Simulation summary

r2SCAN run on trigonal BiCrPaO6 [P-31c, no. 163] finished: distance to the next valence band of its spin = 0.03 eV
r2SCAN+U+rVV10 run on rhombohedral Tl2MnGeBr6 [R-3, no. 148] finished: distance to the next valence band of its spin = 0.29 eV
r2SCAN+U+rVV10 run on monoclinic Mn2ZrF8·6H2O [C2/c, no. 15] finished: distance to the next valence band of its spin = 0.00 eV
r2SCAN run on rhombohedral Li3SrMnN3 [R-3, no. 148] finished: distance to the next valence band of its spin = 0.01 eV
r2SCAN run on monoclinic Cu(O2)(SeO3) [P2_1/c, no. 14] finished: distance to the next valence band of its spin = 0.00 eV
r2SCAN+U run on monoclinic Fe9Al15O32 [C2, no. 5] finished: distance to the next valence band of its spin = 0.00 eV
r2SCAN run on Gd6NpO12 [R-3] finished: distance to the next valence band of its spin = 0.21 eV, distance to the valence top of the other spin = 0.23 eV
r2SCAN run on orthorhombic Sr2ErCu2GaO7 [Ima2, no. 46] finished: distance to the next valence band of its spin = 0.00 eV
r2SCAN run on Rb3Ba2PuO6 [C2/m] finished: distance to the next valence band of its spin = 0.00 eV
r2SCAN+U run on trigonal Cs3Ag2UBr9 [P-3m1, no. 164] finished: distance to the next valence band of its spin = 0.00 eV
r2SCAN+U run on KNa2CoO4 [I-42m] finished: distance to the next valence band of its spin = 0.00 eV
r2SCAN run on hexagonal Ca3CoN3 [P6_3/m, no. 176] finished: distance to the next valence band of its spin = 0.00 eV